Computed values

crystal, space group, theory, result
InGaAs2 (indium gallium arsenide), "P3m1, #156", PBE, lattice constant a 4.211 Å; lattice constant c 6.954 Å; density 5.200 g/cm³; mean distance to the nearest neighbour 2.543 Å; shortest distance between two atoms 2.496 Å
Pt2Bi3Sb, R-3, PBEsol, lattice constant a 9.285 Å; lattice constant c 11.85 Å